compound; system; theory; result
gaseous Sn2Cl4, the dimer of SnCl2; from the crystal with space group Pnma, 4 formula units per primitive cell; rev-vdW-DF2; "dipole moment magnitude 2.33 D; lowest harmonic wavenumber 39 cm⁻¹"
an isolated pair of neutral S and Cr atoms; lowest electronic state found, positive if the Cr end is positive; scalar-relativistic r2SCAN; "dipole moment at R = 1.1 Å -0.23 D; dipole moment at R = 1.2 Å 0.59 D; dipole moment at R = 1.3 Å 0.68 D; dipole moment at R = 1.4 Å 1.66 D; dipole moment at R = 1.5 Å 2.15 D; dipole moment at R = 1.6 Å 2.66 D"
isolated system of one neutral helium atom and one neutral chromium atom; sign convention: + for a positive Cr end, state: lowest found; scalar-relativistic r2SCAN; "dipole moment at R = 0.6 Å 2.02 D; dipole moment at R = 0.7 Å 2.49 D; dipole moment at R = 0.8 Å 2.12 D; dipole moment at R = 0.9 Å 1.52 D; dipole moment at R = 1 Å 0.77 D; dipole moment at R = 1.1 Å -0.04 D"
isolated system of one neutral boron atom and one neutral magnesium atom; sign convention: + for a positive Mg end, state: lowest found; scalar-relativistic r2SCAN; dipole moment at R = 2.2 Å 2.00 D
gaseous TaEtCl3; name: trichloro(ethyl)tantalum; ωB97M-V without VV10//ωB97X-D3(BJ); permanent electric dipole moment 1.51 D
an isolated pair of neutral Ar and Hg atoms; lowest electronic state found, positive if the Hg end is positive; scalar-relativistic r2SCAN; dipole moment at R = 3.5 Å -0.21 D
gaseous AlH(CH3)I; -; ωB97X-D3(BJ); magnitude of the dipole moment 1.85 D
isolated system of one neutral strontium atom and one neutral tellurium atom; sign convention: + for a positive Te end, state: lowest found; scalar-relativistic r2SCAN; "dipole moment at R = 0.3 Å -1.74 D; dipole moment at R = 0.35 Å -2.74 D; dipole moment at R = 0.4 Å 0.59 D; dipole moment at R = 0.45 Å 0.07 D; dipole moment at R = 0.5 Å -2.98 D; dipole moment at R = 0.6 Å -3.46 D"
isolated system of one neutral boron atom and one neutral potassium atom; sign convention: + for a positive K end, state: lowest found; scalar-relativistic r2SCAN; "dipole moment at R = 0.3 Å -4.88 D; dipole moment at R = 0.35 Å -4.70 D; dipole moment at R = 0.4 Å -4.54 D; dipole moment at R = 0.45 Å -4.39 D; dipole moment at R = 0.5 Å -4.26 D; dipole moment at R = 0.6 Å 2.49 D"
gaseous Bi(nPr)Cl2; -; PBE0-D3(BJ); "permanent electric dipole moment 4.27 D; highest occupied molecular orbital (HOMO) energy -7.38 eV; calculated HOMO/LUMO gap, ΔEH-L 5.55 eV; zero-point correction 250.5 kJ/mol; S°_298 421 J/(mol K); ω of the strongest IR band (harmonic) 318 cm⁻¹"
gaseous CoCl2(NH3); name: amminedichlorocobalt; ωB97M-V without VV10//ωB97X-D3(BJ); permanent electric dipole moment 5.77 D
gaseous CoHCl; -; ωB97X-D3(BJ); magnitude of the dipole moment 1.79 D
gaseous InH3(OMe2); name: (dimethyl ether)trihydridoindium; ωB97M-V without VV10//ωB97X-D3(BJ); permanent electric dipole moment 3.79 D
gaseous OsCp2; name: bis(cyclopentadienyl)osmium; ωB97M-V without VV10//ωB97X-D3(BJ); "permanent electric dipole moment 0.00 D; static isotropic electronic polarizability α_iso 19.6 Å³"
gaseous ZnH(SMe); name: hydrido(methanethiolato)zinc; ωB97M-V without VV10//ωB97X-D3(BJ); permanent electric dipole moment 1.40 D
gaseous Si(OMe)3(OtBu); -; PBE0-D3(BJ); "permanent electric dipole moment 0.43 D; highest occupied molecular orbital (HOMO) energy -7.99 eV; calculated HOMO/LUMO gap, ΔEH-L 7.80 eV; zero-point correction 671.9 kJ/mol; S°_298 550 J/(mol K); ω of the strongest IR band (harmonic) 1149 cm⁻¹"